Simulation summary

Calculations on Ta5GeB2 in I4/mcm (plane: (0 0 1), along: 1 0 0) with DFT (r2SCAN) yield a theoretical shear strength of the (001) planes in the a direction of 32.0 GPa and a shear strain γ at the maximum of the stress–strain curve of 22 %. With r²SCAN+U, we obtain for titanium(IV) oxide (TiO2) in P-31m a theoretical shear strength of the (001) planes in the a direction of 25.46 GPa and a shear strain γ at the maximum of the stress–strain curve of 25 %.